Calculated properties

compound; symmetry; case; method; remark; result
rhombohedral LaAlO3; R-3c; Ca on La's site next to a vacancy of Al; PBE0; -; pairing energy (isolated defects minus complex) for Ca(La)′ + V(Al)′′′ ⇌ (Ca(La)-V(Al))′′′′ -0.43 eV
Cs3ZnH5; I4/mcm; Li interstitial defect; r2SCAN with HSE06 band edges; further charges may be stable; "(+/0) donor level above the valence band 3.32 eV; (+/0) donor level below the conduction band 0.38 eV"